Ti2PtAl3 (space group R-3m) by r2SCAN-L => atomic volume 15.6 Å³/atom
Au1 In2 Pt1 (space group P-3m1) by DFT-HSE06 => atomic volume 21.4 Å³/atom